- Rh self-diffusion along the Σ3 (111)[1-10] symmetric tilt grain boundary in fcc Rh: GGA-PBEsol (remark: the same calculation in r2SCAN missed its lab check) diffusion barrier of the Rh vacancy along [1-10] 1.76 eV, diffusion barrier of the Rh vacancy along [11-2] 1.76 eV, migration energy of the Rh self-interstitial atom (SIA) in the [1-10] direction 0.34 eV, migration energy of the Rh self-interstitial atom (SIA) in the [11-2] direction 0.34 eV